Calculated properties

- TaWN$_{2}$ (space group Imm2), +1.5% biaxial strain in the (001) plane, other dimensions held: LDA density of states within about 0.2 eV of the Fermi level 0.367 states/eV per atom, mean Fermi velocity 5.221 10⁵ m/s
- GaAl2PAs2 (space group P3m1), -0.5% uniaxial strain along [0001]: SevenNet-l3i5 (machine-learned potential) energy relative to the unstrained cell 0.198 meV/atom, uniaxial stress, positive in tension -0.559 GPa
- 4H diamond (C): WC shear modulus (Hill average) 526.2 GPa, Young's modulus (Hill average) 1132 GPa, elastic constant C11 1185 GPa, elastic constant C12 105.6 GPa, elastic constant C13 39.91 GPa; vs experimental value: C (cubic, Fd-3m): shear modulus 532.23 GPa (298 K); C (diamond, Fd-3m): Young's modulus 1100 GPa (bulk)
- Ge2N2O (space group Cmc21), -3% biaxial strain in the (010) plane: revPBE+D3(BJ) mean electron mass 0.34 m_e
- WMoSiN (space group Pmm2): PET-MAD-S 1.6 (machine-learned potential) (remark: without LO-TO splitting) top optical phonon 556 cm-1
- WMo$_{3}$Te$_{8}$ (space group Pm), at 4 GPa: PBE+D3(BJ) lattice constant a 6.246 Å, lattice constant b 3.421 Å, lattice constant c 12.81 Å, density 9.092 g/cm³, mean distance to the nearest neighbour 2.706 Å, shortest distance from W to its first shell of neighbours 2.686 Å
- Cu$_{6}$InSn (space group P4/mmm), +1% biaxial strain in the (001) plane, other dimensions held: PET-OMAD-S (machine-learned potential) energy relative to the unstrained cell 2.076 meV/atom, mean in-plane stress, positive in tension 2.348 GPa
- CrNi$_{3}$ (space group R$\bar{3}$m): MEAM (force field) volume 11.2 Å³/atom
- TaNb$_{5}$P$_{6}$ (space group Imm2), -2.4% biaxial strain in the (010) plane: PET-OMAD-S (machine-learned potential) energy relative to the unstrained cell 15.84 meV/atom, mean in-plane stress, positive in tension -7.088 GPa
- LaTaCoAu (space group Amm2): PBEsol (remark: doubtful) mean distance to the nearest neighbour 2.637 Å
- HfSnSi$_{2}$O$_{8}$ (space group I$\bar{4}$m2): MACE-MPA-0 (machine-learned potential) (remark: without LO-TO splitting) top optical phonon 963 cm-1
- NbP (space group I4$_{1}$md), -1% biaxial strain in the (001) plane: PBE strain normal to the (001) plane 0.904 %